Calculated properties

PW6B95-D3(BJ)//ωB97X-D3(BJ) predicts that the gas-phase abstraction MoI4 + H → MoI3 + HI (remark: the same calculation in ωB97M-V missed its lab check on transition metals' reaction enthalpies) has a reaction enthalpy at 298 K of -64.2 kJ/mol.
RPBE ΔSCF on r2SCAN+rVV10 geometries predicts that an F atom (bonded to C, and to Ti of the surface; F-C 1.33 Å, F-surface Ti 2.41 Å) of intact adsorbed hexafluorobutadiene on bare C54-TiSi2(001) (coverage 0.64 per nm²) (remark: its lab check passed, but had no case like this; the thin slab distorts; the surface is metastable, as it has a lower form; at best metastable, as a reacted form is lower) has a core-level F 1s binding energy (from the Fermi level, calibrated to one measured line) of 688.95 eV.
r2SCAN ΔSCF on r2SCAN+rVV10 geometries gives a C atom (in C4H11OSi; bonded to 3 H and Si, and to Ru of the surface) of reacted SiMe3(OEt) (split into C4H11OSi (on Ru) and CH3 (on Ru)) on clean Ru(0001) surface (at a coverage of 0.99/nm²) (remark: not checked against measurements; other products may be lower) a core-level C 1s binding-energy shift (relative to C bonded to 3 H and Si in gaseous SiMe3(OEt), after adding the adsorbate-free surface's work function) of -1.18 eV, an initial-state part of the C 1s shift (relative to C bonded to 3 H and Si in gaseous SiMe3(OEt), after adding the adsorbate-free surface's work function) of 1.61 eV and a final-state (screening) part of the C 1s shift (relative to C bonded to 3 H and Si in gaseous SiMe3(OEt), after adding the adsorbate-free surface's work function) of -2.79 eV.
transition-state theory on ωB97M(2)//PBE0-D3(BJ) gives the gas-phase reaction Sn(OiPr)4 + H2S → Sn(OiPr)3(SH) + iPrOH (remark: not checked against measurements; the barrier from the reactants' complex may be much higher) a log10 of the rate per molecule in s⁻¹ under 100 Pa of the co-reactant (200 °C) of 2.0, a log10 of the rate per molecule in s⁻¹ under 100 Pa of the co-reactant (300 °C) of 2.1 and a log10 of the rate per molecule in s⁻¹ under 100 Pa of the co-reactant (400 °C) of 2.3.
ωB97M-V//ωB97X-D3(BJ) gives gaseous MoOF2 (name: difluorooxomolybdenum) a change in the cation's energy on relaxing from the neutral's geometry of -0.53 eV and a change in the anion's energy on relaxing from the neutral's geometry of -0.10 eV.
DD-RSH-CAM gives Zr-site W in HfZrO4 in Cmmm a zero phonon line (hole capture at charge +1) of 3.59 eV, a relaxation energy (hole capture at charge +1) of 1.27 eV, a mean phonon energy (hole capture at charge +1) of 82 meV, a lower bound on the Huang Rhys factor (hole capture at charge +1) of 15.6, a classical barrier to nonradiative capture (hole capture at charge +1) of 1.05 eV and an emission peak if radiative (hole capture at charge +1) of 2.31 eV.
r2SCAN+rVV10 predicts that the etch step (*Si)2(*SiH)SnF + HF(g) → (*Si)2SnF2 + *SiH2 (HF breaking the Sn-Si dimer bond; Sn in place of the reacting Si atom) on silicon (100) surface in the 2×1 reconstruction with one hydrogen atom at each end of every dimer (simulation box with 1.18 nm² in-plane area) (remark: its k-points omit Γ, so the gap may be too wide) has a highest occupied level of the slab (before the step, relative to vacuum) of -5.59 eV and a lowest unoccupied level of the slab (before the step, relative to vacuum) of -3.97 eV.
CCSD(T)//ωB97X-D3(BJ) gives the electron-impact fragmentation of HfCl(OH)3 gas into the positive ion HfCl(OH)2⁺ and the negative ion OH⁻ (remark: not checked against measurements) a thermochemical threshold energy at 0 K of 10.85 eV.
r2SCAN meta-GGA gives Mo-doped Ru(0001)/bcc Ta(110) coincidence interface (energetically most stable site, one solute per 0.76 nm², matched 6:5 in surface cells, 19.5° rotated, Ta at 0.2% and -1.8% strain) (remark: an idealized interface, with no sites tried inside the Ta) a shortest Mo-Ru distance from the solute of 2.62 Å, a Bader charge of the Mo solute of 0.86 e and a Voronoi volume of the Mo solute of 13.6 Å³.
GGA-PBEsol predicts that a Ruddlesden-Popper Sr3Ti2O7 supercell (2 f.u.) containing 2 La on the Sr sublattice and 2 Sc on the Ti sublattice (lowest in energy of the arrangements tried, relaxed to σ_ij = 0, P-1 space group) (remark: not checked against measurements) has a lowest zone-center optical phonon (24-atom cell, no LO-TO splitting) of 65 cm-1 and a highest zone-center optical phonon (24-atom cell, no LO-TO splitting) of 769 cm-1.
HISS gives V_O defect in amorphous In-Zn oxide, In/Zn = 1/2 (156-atom model no. 4) (remark: a learned potential made the glass; not checked against measurements) a long-range migration barrier from the deepest site (charge +2) of 1.13 eV.
HSE06 hybrid DFT predicts that the [1-10] asymmetric tilt Σ3 (22-1)/(001) GB of C (diamond structure) (remark: from thin grains and few k-points, so it can be tenths of an eV off; the two grains' band edges are offset, which narrows the gap; a lower structure may exist) has a calculated band gap of 2.52 eV, a highest occupied level relative to the bulk valence band maximum of -0.01 eV and a lowest empty level relative to the bulk conduction band minimum of -2.73 eV.
HSE06-D3(BJ)//r2SCAN+rVV10 predicts that the reaction Hf(NMe2)3* + F* + HNMe2(g) → Hf(NMe2)4* + HF(g) at a top Hf atom (originally bonded to 5 F and 1 O) on F-covered amorphous HfO2 (6.7 F atoms/nm²) (periodic surface cell, 1.19 nm² in area) (remark: not checked against measurements; a state may be metastable; one patch of a glass that a learned potential made; the surface is metastable, as it has a lower form) has a reaction energy of the ligand's uptake of 2.24 eV.
ωB97M-V//ωB97X-D3(BJ) gives Co(CO)(NO)⁻(g) → Co(CO)(g) + NO⁻(g) (remark: not checked against measurements; spin-contaminated) a dissociation energy at 0 K of 3.29 eV.
B2GP-PLYP-D3(BJ)//ωB97X-D3(BJ) gives the gas-phase dissociative electron attachment e⁻ + YCl2(NHMe) → YCl(NHMe) + Cl⁻ (remark: not checked against measurements) a thermochemical threshold energy at 0 K of 1.84 eV.
HSE06 on r2SCAN geometries gives a Zn atom (bonded to 5 O; 3.96 Å from the defect) at interstitial H (charge +1; as a hydroxyl; nearest metals In at 2.6 Å, In at 2.7 Å, In at 2.8 Å, Ga at 2.8 Å and In at 2.9 Å) in a-In–Ga–Zn–O with cation ratio In:Ga:Zn = 3:1:2 (remark: such values missed their lab check; a learned potential made the glass) a quadrupole coupling C_Q of ⁶⁷Zn of 10.0 MHz.